rev-vdW-DF2 predicts that Sn3S2Se4 (P3m1) has a formation enthalpy of -0.4 eV atom⁻¹.
HSE06 predicts that TiRuNi3Al3 (Amm2) (remark: doubtful: it includes the strain energy of another functional's geometry) has a formation enthalpy of -0.7 eV atom⁻¹.